Formula; Space group; Functional; Average volume per atom [A^3/atom]
RbCuF4; Pmmn; r2SCAN meta-GGA; 14
TlSe-type InGaTe2; -; r2SCAN+rVV10; 30
rhombohedral MnZrBr6; R-3; r2SCAN+U+rVV10; 28
monoclinic Mg2ZnP2; P2/m; LAK; 18
Cs2NaNiF6; C2/m; r2SCAN+U; 17
orthorhombic Y3Co; Pnma; DFT (PBE); 26
Cs2Zn3S4; Ibam; DFT (PBE); 27
orthorhombic AgBaSmSe3; Cmcm; DFT (PBE); 28
tetragonal KMnAlAs2; I-4m2; r2SCAN meta-GGA; 24
rhombohedral BaLaZnOsO6; R3; r2SCAN meta-GGA; 13
K2HfP2; Ibam; DFT (PBE); 32
MgZn(TeO3)2; R3; DFT (PBE); 18